Simulation summary

r²SCAN+rVV10 run on α-cristobalite SiO2(101) slab bearing 4.9 single silanols (≡Si-OH) per square nanometer of surface, band of the C-C stretch of CH bonded to two C and Hf (the lower in wavenumber of 2 such; one mode per cell) at the reacting site before the step O-Hf(C5H5)(NMe2)(OH)* + H2O → O-Hf(C5H5)(OH)2* + HNMe2 (earlier: HfCp(NMe2)3 binds at O-H and loses NMe2 as HNMe2, then H2O replaces the grafted group's NMe2 with OH, releasing HNMe2), 1.6 nm² supercell (remark: such values missed their lab check in r2SCAN+rVV10) finished: vibrational frequency in the harmonic approximation = 1147 cm⁻¹, harmonic wavenumber after deuteration (H → D) = 1088 cm⁻¹